Cs2Rb3TlBr6 in C2/m by r2SCAN+rVV10 → Tl 6p orbital occupancy per atom 0.8, Br 4p orbital occupancy per atom 5.7, bromine 4p band centre (filled states only, valence band top at zero) -0.89 eV
Hf2TiC2 in C2/m by r²SCAN → B0 187 GPa
NaCoH2BP2O9 in P21/c by r2SCAN+U → minimum hydrogen–oxygen bond distance d_min 0.97 Å, minimum boron–oxygen bond distance d_min 1.45 Å, minimum phosphorus–oxygen bond distance d_min 1.49 Å, minimum cobalt–oxygen bond distance d_min 2.01 Å, minimum sodium–oxygen bond distance d_min 2.31 Å
NiPtAu2 in P4mm by r²SCAN → density of states at the Fermi level 0.70 per eV per atom
Mg3Pt in P63cm by r²SCAN → volume-normalized absorption cross section of a small nanosphere in water (400–700 nm) 24 μm²/μm³, volume-normalized absorption cross section of a small nanosphere in water (700–1350 nm) 4.5 μm²/μm³
Ba2PtNpO6 in C2/m by r²SCAN → hole effective mass along the c axis 0.99 m₀, m*h,b 1.3 m₀, mh* normal to the bc plane 42 m₀
CaAsI in P21/m by r2SCAN+rVV10 → average Ca Bader charge 1.45 e, average As Bader charge -0.67 e, average I Bader charge -0.78 e
Sb4PTe7 in P-3m1 by r2SCAN+rVV10 → interband contribution to ε2 at 0.5 eV 37, interband contribution to ε2 at 0.75 eV 60, interband contribution to ε2 at 1 eV 51, interband contribution to ε2 at 1.25 eV 81, interband contribution to ε2 at 1.5 eV 81, interband contribution to ε2 at 2 eV 45
Ag5ZnIn in P4/mmm by r²SCAN → average Bader volume of Ag 19.4 Å^3, average Bader volume of Zn 13.4 Å^3, average Bader volume of In 18.7 Å^3
VFeRuSi in F-43m by r²SCAN → volume-normalized absorption cross section of a small nanosphere in water (400–700 nm) 8.2 μm²/μm³, volume-normalized absorption cross section of a small nanosphere in water (700–1350 nm) 3.3 μm²/μm³
C17H14ClNO2 in P-1 by r2SCAN+rVV10 shifted to the HSE06 gap → static refractive index n(0) 1.85, high-frequency dielectric constant 3.41, refractive index at a wavelength of 589 nm 1.93, optical birefringence (λ → ∞) 0.541, optical birefringence at 589 nm 0.673, Vd 12
Rb2LiBrF6 in Pmmn by r2SCAN shifted to the HSE06 gap → direct absorption onset at α = 1 μm⁻¹ 5.38 eV, calculated energy difference ΔE (absorption onset minus band gap) 0.34 eV, direct absorption onset at α = 10 μm⁻¹ 5.72 eV, α at 589 nm (direct transitions only) 0.00 per μm, ideal solar conversion efficiency of a 0.5 micron thick PV cell without phonon-assisted absorption 0.0 %
CsUSe2F in P21/m by r2SCAN+rVV10 → Cs 5p orbital occupancy per atom 6.0, cesium 5p band centre (filled states only, valence band top at zero) -8.55 eV, U 6d orbital occupancy per atom 1.8, uranium 6d band centre (filled states only, valence band top at zero) -3.24 eV, U 5f orbital occupancy per atom 2.8, uranium 5f band centre (filled states only, valence band top at zero) -0.94 eV
C4H12N2O6V2 in P21/c by r2SCAN+SOC → valence-band spin splitting 0.00 meV, spin-splitting coefficient αVB 0.00 eV Å, spin-orbit-induced spin splitting in the conduction band 0.00 meV, conduction-band spin-splitting coefficient α 0.00 eV Å
Cr2XeF10 in P-1 by r2SCAN+U+rVV10 → absolute difference between majority- and minority-spin VBM energies 0.01 eV, opposite-spin CBM relative to the overall CBM 0.77 eV
NH4NaLi2(SO4)2 in C2 by r²SCAN → ratio of bulk to shear moduli (K/G) 1.87, longitudinal wave velocity 5.25 km/s, transverse elastic wave velocity vt 2.93 km/s, Debye velocity 3.27 km/s, Debye temperature θD 444 K, κph,min 1.3 W/(m K)